yttrium orthoaluminate (space group R32, rhombohedral), V_Y^{×} defect, 40-atom cell, from the pure elements; optB88-vdW (remark: doubtful: it includes the strain energy of another functional's geometry); formation enthalpy 11.16 eV
TiNbCu2 (space group P2/m), (100) surface, 4.8 Å film; PBEsol; electronic density of states near the Fermi level (within about 0.2 eV) 1.369 states/eV per atom
Ta5NbN6 (space group Cm, monoclinic), V_Ta^{×} defect (site 4 of 4), 24-atom cell; LDA (remark: doubtful); electronic density of states near the Fermi level (within about 0.4 eV) 0.237 states/eV per atom
molybdenum digermanide, (001)-oriented film, about 8 Å thick; LDA+SOC; electronic density of states near the Fermi level (within about 0.2 eV) 0.707 states/eV per atom
La3Sc (space group Pm-3m, cubic); MACE-MPA-0 (machine-learned potential); E_form 0.03 eV/atom
TiTaNbC3 (space group I4mm), (110) surface, 8.9 Å film; LDA; electronic density of states near the Fermi level (within about 0.2 eV) 0.258 states/eV per atom
SnSiGe2 (space group Fmm2, orthorhombic); PBE+D3; theoretical bandgap 0.00 eV
Li2TaNbO6 (space group R3), neutral Ta-on-Nb antisite, 40-atom cell, from the pure elements; PBE; formation enthalpy -0.59 eV
Ga2AlAs3 (space group P3m1, trigonal); PBEsol; atomic volume 23.0 A^3/atom
cristobalite-type boron phosphate (space group I-4, tetragonal), Sn_P defect, 1 in 5; SevenNet-0 (machine-learned potential); energy of substitution 5.32 eV
Ga5AlN6(10-10) surface (space group P31m, trigonal), 14.3 Å film; HSE06@PBE; EA 3.40 eV
Na3InCo2O6 (space group C2/m, monoclinic); PBEsol; D_calc 5.313 g/cm^3; avg. NN distance rNN 2.050 Å; cell length a 5.207 Å; unit-cell parameter b 9.027 Å; length of lattice vector c 5.569 Å; lattice parameter β (conventional cell) 108.3 deg
Au2Cu2InSn(100) surface (space group I4mm, tetragonal), 4.0 Å film; PBEsol; WF 4.38 eV
MnFeNi(11-20) surface (space group P3m1, trigonal), 6.1 Å film; PBE (remark: doubtful); electronic density of states near the Fermi level (within about 0.2 eV) 1.633 states/eV per atom
L12 PtFe3 (space group Pm-3m, cubic); PBEsol (remark: doubtful: it includes the strain energy of another functional's geometry); E_form -0.04 eV/atom
Ni6GaSi (space group P4/mmm, tetragonal); PBEsol; cell length a 3.496 Å; length of lattice vector c 6.989 Å